Calculated properties

Task: estimate the HISS result for a Si dangling bond (backed by two Si and one O) near the interface of HfO2/SiO2 on Si(001) (0.6 Å into the Si from interface 1, the upper (001) face of Si against SiO2, total charge 0, reaction: Si-H + HF → Si-F + H2) (remark: one path at one site in one model; not checked against measurements).
Answer: barrier for the forward reaction 0.85 eV, activation energy for the reverse reaction, E_a,r 2.79 eV and energy change of the reaction (products minus reactants) -1.94 eV

Task: estimate the RPBE result for a near-interface Si dangling bond backed by three C, Al2O3 on 4H-SiC(0001) (0.8 Å into the 4H-SiC from interface 1, the Si face, (0001), of 4H-SiC against Al2O3, total charge 0, reaction: Si• + HF → Si-F + H) (remark: one path at one site in one model; a route with other bond changes is lower; not checked against measurements).
Answer: barrier for the forward reaction 0.78 eV and activation energy for the reverse reaction, E_a,r 0.72 eV

Task: estimate the HISS result for N vacancy close to the GaN(0001)/Al2O3 interface (4.1 Å into the GaN from interface 1, the Ga face, (0001), of GaN against Al2O3, total charge +2, reaction: H in the N vacancy → the vacancy + H on a nearby anion) (remark: one path at one site in one model; not checked against measurements).
Answer: barrier for the forward reaction 2.60 eV

Q: What does DFT (r2SCAN) give for a Si DB (SiO2≡Si•) near the SiO2/strained Si0.75Ge0.25(110) interface (Si0.75Ge0.25 lattice-matched to Si) (1.4 Å into the amorphous SiO2 from interface 1, total charge 0, reaction: Si• + H2 → Si-H + H) (remark: one path at one site in one model; the released atom ends up bonded, not free; the same calculation in HSE06 missed its lab check)?
A: The barrier for the forward reaction is 0.84 eV, the activation energy for the reverse reaction, E_a,r is 0.85 eV and the energy change of the reaction (products minus reactants) is -0.01 eV.

Q: What does HISS give for a Ge•(Si₂Ge) dangling bond near the relaxed Si0.25Ge0.75(001)/SiO2 boundary (1.4 Å into the Si0.25Ge0.75 from interface 1, total charge 0, reaction: Ge• + H2O → Ge-OH + H) (remark: one path at one site in one model; the released atom ends up bonded, not free; not checked against measurements)?
A: The barrier for the forward reaction is 1.69 eV, the activation energy for the reverse reaction, E_a,r is 1.11 eV and the energy change of the reaction (products minus reactants) is 0.58 eV.

Q: What does HISS give for an O vacancy near the interface of amorphous SiO2 on amorphous InGaZnO4 (model 2) (5.4 Å into the amorphous SiO2 from interface 1, total charge 0, reaction: Si-Si + HF → Si-F + H-Si) (remark: one path at one site in one model; not checked against measurements)?
A: The barrier for the forward reaction is 2.25 eV, the activation energy for the reverse reaction, E_a,r is 3.14 eV and the energy change of the reaction (products minus reactants) is -0.89 eV.

Q: What does HISS give for O vacancy near the amorphous Al2O3/amorphous InGaZnO4 interface (5.1 Å into the amorphous Al2O3 from interface 2, total charge +1, reaction: H in the O vacancy → the vacancy + H on a nearby anion) (remark: one path at one site in one model; not checked against measurements)?
A: The barrier for the forward reaction is 2.19 eV, the activation energy for the reverse reaction, E_a,r is 0.53 eV and the energy change of the reaction (products minus reactants) is 1.66 eV.

Q: What does DFT (r2SCAN) give for a N3≡Si• dangling bond near the Si3N4/Al0.25Ga0.75N polar-face interfaces (5.1 Å into the amorphous Si3N4 from interface 2, the N face, (000-1), of Al0.25Ga0.75N against Si3N4, total charge +1, reaction: Si-H + H on an anion → bare Si + H2) (remark: one path at one site in one model; the H2 is bound to the site; the reactants have a lower arrangement; not checked against measurements)?
A: The barrier for the forward reaction is 1.81 eV and the energy change of the reaction (products minus reactants) is 1.22 eV.